crystal, space group, theory, remark, electronic thermal conductivity from the Wiedemann–Franz law at 300 K [W/(m·K)], B/G, longitudinal acoustic velocity [km s⁻¹], shear sound velocity [km s⁻¹], average speed of sound [km s⁻¹], Debye temperature [K], minimum lattice thermal conductivity [W/(m·K)]
LaCuAgZn3, "P-6m2, hexagonal", r2SCAN meta-GGA, "metallic, and in good metals electrons carry most of the heat", 33, 2.31, 4.23, 2.21, 2.48, 281, 0.70